Simulation summary

reaction CH3OH* → CH3* + OH* on Ru(10-15) precovered with 1.2 chd per nm², 1.69 nm² cell, chd: 1,3-cyclohexadiene | harmonic transition-state theory on optB88-vdW//rev-vdW-DF2 (remark: the same calculation in rev-vdW-DF2 missed its lab check on clean surfaces' barriers) | 200 °C forward rate constant, log10(k/s⁻¹) -0.7 | 300 °C forward rate constant, log10(k/s⁻¹) 1.8 | 400 °C forward rate constant, log10(k/s⁻¹) 3.6 | log10(k_rev/s⁻¹) at 300 °C, per site at unit coverages -9.5 | log10(reaction probability per collision from the gas) at 300 °C, site blocking by the layer ignored -7.4
non-crystalline In–Ga–Zn oxide with [In]:[Ga]:[Zn] = 5:1:3, O atom (bonded to 4 In; 2.60 Å from the defect) at interstitial H (charge -1; as H on metal; nearest metals Zn at 1.7 Å, In at 1.9 Å, Zn at 2.6 Å, In at 3.2 Å and In at 3.3 Å) | HSE06 on r²SCAN geometries (remark: such values missed their lab check; a learned potential made the glass; usually not the lowest form at this charge; includes a lasting rearrangement of the glass) | ¹⁷O QCC (C_Q) 2.65 MHz
ZnTe (space group F-43m) doped with As to 1.1×10²¹ cm⁻³ (6.25% substitution of Te), ordered neutral dopants, r2SCAN+rVV10 lattice parameters of the pristine host, spin-orbit coupling neglected | LAK on r²SCAN geometries (remark: not checked against measurements) | hole–dopant scattering potential (rms matrix element × cell volume) for states 0.73 Å⁻¹ apart and 0.23 eV from the band edge 68 eV Å³
zircon-type O4SiZr, N_O, M_tot = 1 μ_B at q = +4, M_tot = 2 μ_B at q = +3 | DD-r²SCAN (remark: it has rearranged away from the named sites; the same atoms are lower as another defect; one charge is never the lowest (negative U)) | mass-weighted atomic displacement between the relaxed +4 and +3 charge states 9.64 amu^½ Å | max. atomic displacement, +4/+3 1.25 Å
SiH3SiHSiH3(ads) on Si-terminated t-MoSi2(112) (F precoverage = 14.5 nm⁻²), periodic surface cell of 1.24 square nanometres | r²SCAN+rVV10//rev-vdW-DF2 (remark: the same calculation in rev-vdW-DF2 missed its lab check on clean surfaces; the surface itself rearranges; the layer rearranges into a higher form than its reference, and a lower one may exist; the layer has a lower arrangement that the search missed; may include a further rebuilding of the surface) | formation energy w.r.t. SiH4(g) + H2(g) 0.16 eV | change in adsorption energy relative to the clean surface (positive = weaker binding) 1.25 eV
a-TiSi2O6, one Xe atom, at one cell's bottleneck, in a ring of 4 Ti, 4 Si and 8 O atoms, centred 1.75 Å from the nearest atom of the undisturbed glass, closest contact Xe to O 2.91 Å | r²SCAN on r²SCAN+rVV10 geometries (remark: not checked against measurements; a learned potential made the glass; bonds of the glass change) | overall permeation barrier along the optimal minimum-energy path (MEP) through the glass, referenced to the isolated gas species 3.13 eV | energy barrier for diffusion along the easiest path through the glass (highest point minus lowest-energy site) 2.99 eV
Al on Zn's site with added H near the interface of amorphous Al2O3 on ZnO(11-20), depth in ZnO = 2.3 Å, relative to interface 1 | HSE06 (remark: one site in one model) | net spin magnetic moment in charge state +2 0.00 μ_B
diamond cubic Si [Fd-3m], Ga on Si's site next to Se on Si's site, charge 0, spin 1/2, about C3v symmetry, nucleus: Se with 3 Si at 2.49 Å and 1 Ga at 2.63 Å, part of the defect, 2.49 Å from the atom with the most spin | HSE06 (remark: probably depends on the cell's size; the isotropic part lacks core polarization; in a test radical the isotropic part was over 25% off the all-electron value) | ⁷⁷Se A-tensor principal component of least magnitude 1296 MHz | principal ⁷⁷Se hyperfine coupling constant (second largest in magnitude) 1296 MHz | selenium-77 hyperfine interaction tensor eigenvalue with the largest absolute value 1341 MHz
AlN(10-10), with one NH2 on each top Al and one H on each top N, band of the symmetric N-H stretch of hydrogen-bonded NH2 bonded to Al and Hf (one mode per cell) at the reacting site after the step N-H* + N-Hf(NH2)3* → (N)2Hf(NH2)2* + NH3 (earlier: HfCl4 binds at N-H and loses Cl as HCl, then NH3 replaces the grafted group's Cl with NH2, releasing HCl (three times)), 0.9 nm² cell | rev-vdW-DF2 (remark: the product may have lower forms) | average length of the stretching bonds 1.035 Å
unfunctionalized ZrN(100), ordered monolayer of the phosphonic acid C4H11O3P (R-PO(OH)2 → RPO3H* + ½ H2, R = butyl), packing density 3.82 molecules/nm², 2 per supercell | rev-vdW-DF2 (remark: this kind of calculation missed its lab check; such tilts were far too large) | mean θ_tilt (tail axis to surface normal) 62 °
near-interfacial V_O defect containing 2 added H atoms, a-HfO2 on a-SiO2, distance from interface 1 into the amorphous HfO2: 2.7 Å | r2SCAN (remark: one site in one model; shallow levels aren't counted; the passivant doesn't stay bonded at the defect) | stable charge state at the a-HfO2 VBM 4 e | most stable charge state when EF lies at the CBM of a-HfO2 -2 e
zincblende BN, Va_N-O_N associate, charge +1, spin 1/2, about Cs symmetry, nucleus: B with 4 N at 1.55 to 1.57 Å, 2.61 Å from the atom with the most spin, mean of 2 alike | DD-PBE0 on HSE06 geometries (remark: this charge is never the stable one) | ¹¹B isotropic HFCC 5.59 MHz | dipolar hyperfine coupling T of ¹¹B (A∥ = a_iso + 2T) 0.67 MHz | e²qQ/h for ¹¹B -0.14 MHz | net unpaired spin inside the atomic Voronoi polyhedron 0.004 electrons
aminated m-HfO2(001) surface with bridging NH2 and bridging OH coverages of 3.8 and 3.8 nm⁻², respectively, Cl atom (bonded to Cl; accepting an H bond from N) of intact adsorbed Cl2, surface concentration Γ = 0.95 nm⁻² | r²SCAN on r²SCAN+rVV10 geometries (remark: the surface is metastable, as it has a lower form; at best metastable, as a reacted form is lower; a bond of the surface opens) | Bader atomic charge q(Cl) in the electronic ground state -0.41 e | Bader charge on Cl in the core-hole state, including the charge of the hole 0.12 e | core-hole-induced increase in the adsorbate's Bader electron count (overestimates CT) 0.41
bare wurtzite ZnO(10-10) surface, I atom (in H2ISi; bonded to Si, and to Zn of the surface) of reacted SiH2I2 (split into H2ISi (on O and Zn) and I (on Zn)), surface concentration Γ = 0.75 nm⁻² | r²SCAN ΔSCF on r²SCAN+rVV10 geometries (remark: its lab check passed, but had no case like this; other products may be lower) | EB(I 3d5/2) (adsorbate-free surface E_vac = 0, calibrated to one experimental line) 625.83 eV
amorphous In2O3, O atom (of a hydroxyl; neighbours In at 2.19 Å (which has 6 O), In at 2.32 Å (6 O), In at 2.43 Å (7 O); H at 0.976 Å; 0.98 Å from the defect) at interstitial H (charge +1; as a hydroxyl; nearest metals In at 2.4 Å, In at 2.7 Å, In at 2.7 Å, In at 2.8 Å and In at 2.8 Å), spectrum broadened by 1 eV, photon energies calibrated using the experimental ZnO peak | LAK with a full core hole on r²SCAN geometries (remark: not checked against measurements; a learned potential made the glass) | O K-edge absorption cross section at the 1st of 3 peaks 1.19 Mb | absolute height of the 2nd of 3 peaks in the oxygen K-edge absorption spectrum 0.81 Mb | O K-edge NEXAFS cross section at the 3rd of 3 maxima 0.39 Mb
the reaction CH2OH* → CHOH* + H* on Hf/N-terminated HfN(100) | rev-vdW-DF2 (remark: this method missed its lab check) | Ea from the adsorbed reactant 1.60 eV